First-principles data

Q: What does r2SCAN give for Be3 Po4 Zn1 (#215)?
A: The volume is 26.9 A^3/atom.

Task: estimate the r2SCAN result for C5 Ce2 Ta4 (#12).
Answer: volume 13.5 A^3/atom